(001)-oriented polar orthorhombic HfO2 (space group Pca2_1) between short-circuited (110)-oriented tungsten electrodes (8 cation planes thick, bcc W strained to fit the film, abrupt single-domain model, polarization counted from cubic fluorite, with 1 O added for each outermost cation at its top interface, polarized toward the top interface, planes counted from the interface that the polarization points away from) was studied in r2SCAN+rVV10 (remark: not checked against measurements), where its average Bader charge of the cations in cation plane 7 equals 2.65 e and its average Bader charge of the cations in cation plane 8 equals 2.57 e.